Computed values

| Formula | Symmetry | Case | Functional | Remark | Result |
|---|---|---|---|---|---|
| clean Ru(0001) surface | - | (1-ethyl-1,4-cyclohexadiene)(ethylbenzene)ruthenium adsorbed on a full inhibitor layer of acetic acid (bound by AcOH → C2H3O2* + ½ H2; 7.6 per nm²), 1.57 nm² supercell, gas pressure 10 Pa | transition-state theory on optB88-vdW//r²SCAN+rVV10 | not checked against measurements; with estimated vibrations | log10(θ) at adsorption-desorption equilibrium for the intact molecule, 250 °C, reactions ignored -9.5 |
| gas-phase reaction Ba(OtBu)2 → Ba(OH)(OtBu) + Me2C=CH2 | - | - | transition-state theory on PBE0-D3(BJ) | not checked against measurements | decadic logarithm of k∞ in s⁻¹ at a temperature of 200 °C -15.1; decadic logarithm of k∞ in s⁻¹ at a temperature of 300 °C -10.2; decadic logarithm of k∞ in s⁻¹ at a temperature of 400 °C -6.7 |
| GaAs(110) with 1 ML of OH on Ga and 1 ML of H on As (1 ML = one per top-layer atom of that element) | - | surface Ga atom (bonded to O and 3 As; 1.4 Å below the surface's top heavy atom; one of 6 alike) | r²SCAN ΔSCF on r²SCAN+rVV10 geometries | its lab check passed, but had no case like this; the surface is metastable, as it has a lower form; its calibration, in a metal, may not carry over | Ga 2p3/2 ionization potential (IP, relative to vacuum, aligned to one experimental line) 1121.86 eV |
| *CH3CH2CH2CH → *CH3CH2CH2C + *H on Mo3Si(110) (Si-terminated) | - | - | rev-vdW-DF2 | this method missed its lab check | activation energy from the adsorbed reactant 0.38 eV |
| alpha-quartz silica | - | Pb dopant on a Si site, charge-state-specific ground-state geometry | HSE06 hybrid DFT | a doubtful state; not checked against measurements | P_min (q = -2, E_F at VBM), lowest principal value of the elastic dipole tensor P_ij (P > 0 for expansion) -0.3 eV; P_2 (principal elastic dipole components ordered P_1 ≤ P_2 ≤ P_3, positive = expansive), q = -2, E_F = E_VBM 4.2 eV; P_1 in the -2 charge state for E_F = E_v (elastic dipole principal values ordered P_1 ≥ P_2 ≥ P_3, positive for dilatation of the crystal) 12.7 eV |
| atomic nitrogen on Ir(100) | - | 1.7 nitrogen atoms per square nanometre, energetically most favourable site | rev-vdW-DF2 | the real surface reconstructs, unlike this one | ν_min(N) (lowest of 3 modes, fixed host) 253 1/cm; ν_mid(N) (middle of 3 modes, fixed host) 260 1/cm; vibrational wavenumber of N in the frozen host (highest of its three modes) 401 1/cm |
| intermediate in the aqueous oxidation of the Si-Ge bond of Si(GeH3)(OH)2-GeH3 (a cluster model of SiGe) by H2O2 with NH3 | - | 3 further explicit waters, etchant at 1 mol/L, its parts already together, multistep oxidation; at this point: adduct | ωB97M-V/SMD//B3LYP-D4 | - | Wiberg bond order (WBO) of the silicon–germanium bond to the leaving group 0.85; IAO-derived charge of the silicon center 1.18 e; partial charge on the leaving germanium from intrinsic atomic orbital analysis 0.12 e |
| aqueous conversion of [CoCl(OH)(H2O)3] (trigonal bipyramidal, quartet) to [CoCl(OH)(H2O)2] (tetrahedral, quartet) | - | liquid water as the balancing species | PBE0-D3(BJ)/SMD//B3LYP-D4 with no outer waters | not checked against measurements | standard Gibbs free energy change at 25 °C -6.2 kJ/mol |
| GeOsZr | P-62m, hexagonal | r2SCAN-relaxed structure | HSE06 hybrid DFT | - | ρ₀λ product along a (constant mean free path approximation) 38.4 ×10⁻¹⁶ Ω m²; resistivity–mean free path product for transport along c, constant-λ approximation 7.56 ×10⁻¹⁶ Ω m²; resistivity scaling figure of merit ρλ (constant-λ approximation, from orientation-averaged σ) 16.3 ×10⁻¹⁶ Ω m² |
| Nb2Te3 | C2/m, monoclinic | r2SCAN-optimized geometry with lattice parameters b < c < a | r²SCAN + Boltzmann transport with a constant relaxation time | this method missed its lab check on Hall coefficients for a constant mean free path; without dispersion, so weakly bound layers or chains may lie too far apart; the mean Hall coefficient's sign depends on the scattering that is assumed; so anisotropic that a polycrystal's value can lie far from the mean | 295 K ordinary Hall coeff. (low field, avg. over directions, − for electrons, + for holes) -0.939 ×10⁻¹⁰ m³/C |
| a-MgSiO3 | - | reaction Mg-O + H2O → Mg-OH + H-O of one molecule with one Mg-O bond, at one 3.04 Å bond picked as typical, with the attacked Mg bonded to 5 O, and the leaving O to 2 Si at angles of 77° and 149° to the bond | PBE0-D3(BJ) on r²SCAN+rVV10 geometries | a learned potential made the glass; the attacked bond doesn't fully break | theoretical E_LUMO − E_HOMO at Γ for the TS cell 6.14 eV; theoretical E_g (supercell, Γ, product state) 6.10 eV |
| rock salt GaN with Ca on 33.3% of the cation sites and Ta on 16.7% of the cation sites | - | stress-free, one quasi-random Ga24Ca16Ta8N48 cell | DFT-LDA | not checked against measurements | a 4.509 Å |
| melt-quenched amorphous InGaZnO4 (quench rate 3 K/ps) | - | O atom (bonded to 1 In, 1 Ga and 1 Zn; 2.47 Å from the defect) at interstitial H (charge -1; as H on metal; nearest metals Zn at 1.7 Å, In at 2.0 Å, Ga at 2.4 Å, Zn at 3.0 Å and Ga at 3.1 Å) | HSE06 on r²SCAN geometries | such values missed their lab check; a learned potential made the glass; usually not the lowest form at this charge | ¹⁷O NMR quadrupolar coupling parameter C_Q 5.55 MHz |
| 3C-gallium phosphide | - | Ti dopant on a Ga site, charge-state-specific ground-state geometry | HSE06 hybrid DFT | not checked against measurements | algebraically smallest eigenvalue of P_ij, the elastic dipole tensor, in the 0 charge state (positive if the crystal expands) 2.7 eV; intermediate eigenvalue of the elastic dipole tensor in charge state 0 (positive for lattice expansion) 2.7 eV; maximum eigenvalue of the elastic dipole tensor P_ij for q = 0 (positive = expansive) 4.4 eV |
| gaseous SiH(NHtBu)⁺ | - | doublet, cation of: (tert-butylamido)hydridosilicon | ωB97X-D3(BJ) | - | centre-to-ligand Si–H distance 1.496 Å; internuclear separation R(Si–N) 1.638 Å; H–Si–N angle 116 deg |
| gaseous bis(pentamethylcyclopentadienyl)strontium (Sr(C5Me5)2) | - | Sr atom (bonded to 10 C), isolated, in vacuum | r²SCAN+rVV10 | - | bonded Sr–C distance 2.76 Å |
| a-HfO2 surface at a coverage of 6.7 OH/nm² | - | band of the O-H stretch of hydrogen-bonded OH bonded to Hf (one mode per cell), A_cell = 1.2 nm² | DFT (PBEsol) | such values missed their lab check in r2SCAN+rVV10; one small patch, and a learned potential made the glass | harmonic vibrational wavenumber ν̃ 3476 1/cm |
| amorphous Si3N4 with 4.3×10¹⁴ cm⁻² NH2 and 4.3×10¹⁴ cm⁻² NH | - | reaction [C6H5S]* + MoCl5 → Cl* + [C6H5S]MoCl4 at a full inhibitor layer of benzenethiol (bound by PhSH + NH2* → C6H5S* + NH3; 3.4 per nm²), slab cell with a surface area of 1.16 nm² | r²SCAN+rVV10 | not checked against measurements; its edge-sharing tetrahedra may be unusually reactive; one patch of a glass that a learned potential made; the slab has a lower form | ΔE, separated reactants → adsorbed products -1.14 eV; reaction energy from the separated reactants to the separated products -0.24 eV |
| clean Si(001) 2×1 | - | reaction SiH4(g) → SiH3* + H* (dissociative adsorption; SiH3 goes to the C atom and H to the Si atom) at the two atoms of one dimer (bare Si and bare C), lateral cell area of 2.36 nm² | transition-state theory on HSE06-D3(BJ)//r²SCAN+rVV10 | r2SCAN+rVV10 missed its lab check on barriers | base-10 logarithm of the rate constant (s⁻¹) at 1000 °C, with the adsorbed state as the initial state 11.5 |
| gallium antimonide | F-43m, cubic | Be substituting for Ga at the (110) antiphase boundary, charge q = -1, vs. the same site in the bulk crystal | PBEsol on rescaled r²SCAN geometries (VASP) | not checked against measurements | relative energy of the site adjacent to 1 Ga and 3 Sb atoms at a distance of 1.0 Å from the middle of the fault 0.165 eV; segregation energy at a site with 4 antimony neighbours, 3.3 Å from the fault centre -0.013 eV |
| CCN/IrSi(011), Si-terminated, axes b < a < c | - | - | optB88-vdW//rev-vdW-DF2 | the same calculation in rev-vdW-DF2 missed its lab check | ΔE_form with CH4, NH3 and H2 gases as the energy reference 4.49 eV |
| two-atom system of uncharged V and Ba in free space | - | spin-polarized (unrestricted), lowest state found | scalar-relativistic r²SCAN | - | total spin squared ⟨S²⟩ at an interatomic distance of 1.3 Å 3.76; total spin squared ⟨S²⟩ at an interatomic distance of 1.4 Å 3.77; total spin squared ⟨S²⟩ at an interatomic distance of 1.5 Å 3.78; total spin squared ⟨S²⟩ at an interatomic distance of 1.6 Å 3.79; total spin squared ⟨S²⟩ at an interatomic distance of 1.8 Å 8.79; total spin squared ⟨S²⟩ at an interatomic distance of 2 Å 8.87 |
| amorphous InGaZnO_x (In/Ga/Zn molar ratio 3/2/1) | - | Ga atom (bonded to 4 O; 3.95 Å from the defect) at interstitial H (charge -1; as a hydroxyl; nearest metals Zn at 2.5 Å, Ga at 2.5 Å, In at 2.7 Å, In at 2.8 Å and Ga at 3.0 Å) | r2SCAN meta-GGA | not checked against measurements; a learned potential made the glass; metals trap two of the electrons, and in HSE06 such forms are almost never as stable as charge +1; without the cell's charged background, about 0.2 eV higher per unit of positive charge; with the core hole its sign may differ | Ga 1s XPS binding energy shift (initial-state approximation) referenced to the mean of all Ga sites in the defect-free film -0.23 eV; initial-state Ga 1s core-level binding energy shift relative to the same atom in the defect-free structure -0.28 eV |
| a-GaZnO (Ga:Zn = 5:1) | - | Ga atom (neighbours O at 1.81, 1.86, 1.90, 1.91 and 2.10 Å; nearest metal Ga at 2.90 Å), defect-free quenched configuration #2 | r²SCAN ΔSCF | not checked against measurements; a learned potential made the glass | Ga 2p chemical shift in binding energy, referenced to the average of all Ga sites in the defect-free film -0.03 eV |